Q: What does B2GP-PLYP-D3(BJ)//ωB97X-D3(BJ) give for gaseous FeI(CO)2 (name: dicarbonyliodoiron) (remark: not checked against measurements; probably a little low, as the bonds to iodine come out too short)?
A: The vertical electron affinity is 1.32 eV and the VDE of the anion is 2.47 eV.

Task: estimate the RPBE//rev-vdW-DF2 result for surface decomposition of AlClI* to AlCl* + I* on the Al termination of θ-CuAl$_2$(001) (remark: the saddle has no imaginary mode on a rigid slab; the top lies below the separated reactants or products).
Answer: activation energy from the adsorbed reactant 0.25 eV

Task: estimate the CCSD(T)//PBE0-D3(BJ) result for the gas-phase reaction BiH2(NHtBu) → BiH + tBuNH2 (remark: not checked against measurements; spin-orbit coupling is treated only roughly).
Answer: reaction enthalpy change, ΔH$_{rxn}$ (298 K) -22.8 kJ/mol

Q: What does RPBE//rev-vdW-DF2 give for the elementary step CHNH$_2$* + * → CHNH* + H* on Pt(111) (remark: not checked against measurements)?
A: The reaction energy relative to isolated adsorbed species, without coadsorbate interactions is 0.15 eV.

Task: estimate the r2SCAN result for an O vacancy occupied by a single H atom in amorphous In-Ga-Zn-O (In:Ga:Zn = 3:2:1) (site-averaged) (remark: a learned potential made the glass; not checked against measurements; the RPA puts such levels lower in energy; leaves out sites that trap nothing, so probably too deep for the whole film; some of its traps are shallow in r2SCAN, and may ionise in a larger cell).
Answer: (+1/-1) charge transition level below the CBM -0.94 eV and E$_{CBM}$ − ε(+1/-1), with any energy-lowering hop made in each charge state -1.00 eV

Q: What does ωB97X-D3(BJ) give for gaseous SiBr3 (name: tribromosilyl radical)?
A: The zero-point energy correction is 0.106 eV.

Q: What does rev-vdW-DF2//r2SCAN+rVV10 give for the reaction 1/2 Br2(g) → Br(surface) on RuAl(110) slab, initially bare, with Br surface coverage of 8.0 atoms per square nanometre (1.00 nm² surface cell) (remark: r2SCAN+rVV10 missed its lab check; r2SCAN+rVV10's magnetism here may be an artefact)?
A: The average ΔE of reaction over the coverage range from zero to the present coverage is -1.97 eV and the coverage-averaged reaction energy, 4.0 nm⁻² → this coverage is -1.79 eV.

Task: estimate the ωB97M-V//ωB97X-D3(BJ) result for gaseous Rh(NH2)2 (name: diamidorhodium) (remark: not checked against measurements; a ground state's spin is unsure; spin-contaminated).
Answer: ionization energy (adiabatic) 7.78 eV

Q: What does ωB97M-V//r2SCAN+rVV10 give for the reaction Sc* + 3 F* + CO(g) → Sc vacancy + ScF3(CO)(g) at a top Sc atom (originally bonded to 5 F) on ScF3(100) at its fivefold site (1.62 nm² cell) (remark: not checked against measurements; the vacancy's form may be peculiar to r2SCAN+rVV10)?
A: The total reaction energy per atom removed is 4.89 eV.

Task: estimate the RPBE at r2SCAN's lattice result for the Al$_\text{Ga}$–V$_\text{Zn}$ center in IGZO in #10 (Ga and Zn arranged in rows, defect of C1 symmetry in the -2 charge state).
Answer: average distance between the defect Al atom and 3 neighboring O atoms 1.808 Å

Task: estimate the r2SCAN+rVV10 result for the reaction BuSH → SBu* + H* (by S-H scission; BuSH = butanethiol) on amorphous Ta$_2$O$_5$ with 4.7 OH per 100 Å² of surface (1.27 nm² supercell) (remark: this method missed its lab check on barriers; one patch of a glass that a learned potential made; the slab has a lower form).
Answer: barrier height measured from the adsorbed state 0.78 eV and transition-state energy relative to the separated reactants -0.48 eV

Q: What does HSE06 give for oxygen vacancy in 1:1:2 amorphous In-Ga-Zn oxide (In:Ga:Zn cation ratio) (simulation cell of 162 atoms, sample ID 7, Fermi level at the conduction band bottom, energies vs. ½O$_2$) (remark: a learned potential made the glass; not checked against measurements)?
A: The formation energy at the most stable site in charge state +2 is 2.42 eV and the formation energy at the most stable site in charge state 0 is 2.62 eV.

Task: estimate the rev-vdW-DF2 result for the reaction CH3N(CH2)NH2* → CH3NCH2* + NH2* on Mo/N-terminated β-Mo2N(001).
Answer: N···N distance in the TS, breaking bond 1.84 Å, absolute value of the transition-state imaginary frequency, frozen slab 498 cm⁻¹, net Bader charge on the adsorbate in the activated complex -0.59 e and change in forward activation energy on including zero-point energy -0.10 eV

Task: estimate the r2SCAN+rVV10 result for P21/c ZrO$_2$ with 6.25% of the cations replaced by Gd, charge-balanced by O vacancies at 1.56% site concentration (coherent with the (111) plane of the polar phase at +1% biaxial strain, in its own most stable orientation, one SQS supercell (Zr$_{30}$Gd$_2$O$_{63}$)) (remark: not checked against measurements).
Answer: one third of the trace of the static dielectric tensor at fixed strain 21.1, static ε$_{zz}$ at fixed strain, z along the film normal, the long axis at about 55° and the twofold axis at about 55° to z, and z within the obtuse angle 22.1, average high-frequency dielectric constant ε$_∞$ 4.98, smallest principal static relative permittivity, strain-clamped 19.0, intermediate principal static dielectric constant (strain-clamped) 21.6 and largest eigenvalue of the static dielectric tensor at fixed strain 22.6

Q: What does LDA give for hexagonal wurtzite Al$_{0.67}$Sc$_{0.33}$N with a cation-site Be fraction of 4.17% and an anion-site O fraction of 4.17% (stress-free, Al$_{30}$Sc$_{16}$Be$_2$N$_{46}$O$_2$ SQS supercell, one configuration)?
A: The clamped static relative permittivity perpendicular to the c axis is 9.82 and the clamped static relative permittivity along the c axis is 14.25.

Q: What does harmonic transition-state theory on RPBE//rev-vdW-DF2 give for the surface reaction CH$_3$CH(CH$_3$)CH$_3$* → CH$_3$CH(CH$_2$)CH$_3$* + H* on the Al-terminated γ-TiAl(110) surface (remark: the reactant is unbound in this method, so this means little)?
A: The decadic logarithm of the forward rate coefficient in s⁻¹ at 200 °C is -5.7, the decadic logarithm of the forward rate coefficient in s⁻¹ at 300 °C is -2.6 and the decadic logarithm of the forward rate coefficient in s⁻¹ at 400 °C is -0.5.

Q: What does r2SCAN ΔSCF on r2SCAN+rVV10 geometries give for a C atom (bonded to 3 H and Al; C-Al 2.01 Å) of intact adsorbed AlMe3 on a-SiO$_2$ functionalized with OH at 4.1 groups/nm² (at a coverage of 0.69/nm²) (remark: not checked against measurements; one small patch, and a learned potential made the glass; the surface is metastable, as it has a lower form; at best metastable, as a reacted form is lower)?
A: The C 1s XPS chemical shift vs. gas-phase Al(CH3)3 (its C bonded to 3 H and Al) is -0.80 eV, the initial-state shift ΔE$_{init}$(C 1s) relative to C bonded to 3 H and Al in a free AlMe3 molecule is -0.06 eV and the final-state (screening) part of the C 1s shift (relative to C bonded to 3 H and Al in gaseous AlMe3) is -0.74 eV.

Task: estimate the harmonic transition-state theory on optB88-vdW//rev-vdW-DF2 result for the elementary step Al(CH$_3$)$_3$Cl* + * → Al(CH$_3$)$_3$* + Cl* on Ru(0001) (remark: the same calculation in rev-vdW-DF2 missed its lab check on barriers; a bond is so stretched that an adsorbate may be little more than its pieces; the barrier may be far too high, as the path may not begin at the reactant's lowest pose; further bonds break past the saddle).
Answer: decadic logarithm of the forward rate coefficient in s⁻¹ at 200 °C 0.1, decadic logarithm of the forward rate coefficient in s⁻¹ at 300 °C 2.6 and decadic logarithm of the forward rate coefficient in s⁻¹ at 400 °C 4.5

Task: estimate the r2SCAN result for the C$_\text{O}$–N$_\text{O}$ center in cubic indium oxide (charge +3, C1 symmetry, local vibrational mode: the 6th highest of 7).
Answer: fraction of the mode's kinetic energy on one O atom 1.35 Å from the defect C atom 0.35, fraction of the mode's kinetic energy on one O atom 1.32 Å from the defect C atom 0.34, fraction of the mode's kinetic energy localized on the defect's N atom 0.20, fraction of the mode's kinetic energy localized on the defect's C atom 0.08 and angle of the mode eigenvector to a ⟨110⟩ axis at the defect's nitrogen atom 5 °

Q: What does HSE06 on r2SCAN geometries give for a Ga atom (bonded to 4 O; 3.64 Å from the defect) at interstitial H (charge -1; as H on metal; nearest metals Zn at 1.7 Å, Zn at 1.8 Å, Ga at 2.5 Å, Zn at 3.1 Å and Ga at 3.3 Å) in amorphous GaZnO_x (Ga/Zn = 1/1) (remark: such values missed their lab check; a learned potential made the glass; usually not the lowest form at this charge)?
A: The C_Q(⁷¹Ga) is -11.8 MHz.

Task: estimate the r2SCAN+rVV10 result for polar orthorhombic ZrO$_2$ (space group 29) with cation-site Pr at 6.25% and compensating O vacancies on 1.56% of the O sublattice (fully relaxed, one Zr$_{30}$Pr$_2$O$_{63}$ special quasirandom structure (SQS), single-domain, x_1 along the long axis and x_3 along P, with P referenced to fluorite) (remark: not checked against measurements).
Answer: stiffness matrix element C11 345 GPa, stiffness matrix element C22 357 GPa, stiffness matrix element C33 352 GPa, stiffness matrix element C23 119 GPa, stiffness matrix element C13 107 GPa and stiffness matrix element C12 136 GPa

Task: estimate the ωB97M-V/SMD//B3LYP-D4 result for the aqueous cleavage of the Si-C bond of Si(OH)3-CH2SiH3 (a cluster model of SiC or SiCO) by HF2⁻ (4 further explicit waters, etchant at 1 mol/L, associative path) (remark: this method missed its lab check).
Answer: ΔG of the reactant complex vs. separated reactants (25 °C) 6.4 kJ/mol, free energy of the Si–F bond-forming transition state TS1 relative to the isolated reactants at 25 °C 60.2 kJ/mol, ΔG(INT) vs. separated reactants (adduct, 25 °C) 34.9 kJ/mol, G$_{rel}$ of TS2 (Si–C scission + 3 H transfers, 25 °C, zero at isolated reactants) 142.9 kJ/mol and relative free energy of the product complex (PC) at 25 °C, with the sum of the isolated reactants set to zero -76.5 kJ/mol

Task: estimate the r2SCAN-D4//PBE0-D3(BJ) result for the gas-phase reaction Ti(nPr)4 → Ti(nPr)3 + nPr.
Answer: reaction enthalpy for bond cleavage at 298 K 249.1 kJ/mol

Q: What does HSE06 ΔSCF on r2SCAN geometries give for C on O's site next to interstitial H in HfZrO4 in Pc (polar orthorhombic phase, Hf and Zr in alternate (001) planes, charge -1, on the O site with 2 Hf at 2.12 to 2.24 Å and 2 Zr at 2.15 to 2.26 Å, atom: Hf with 6 O at 2.04 to 2.27 Å, 1 C at 2.18 Å and 1 H at 2.18 Å, 2.2 Å from the defect) (remark: such values missed their lab check, which had only other elements; the frozen core may make Hf's shifts 10 to 20% too large)?
A: The Hf 4f core-level shift (CLS) referenced to the ideal bulk crystal is -0.76 eV.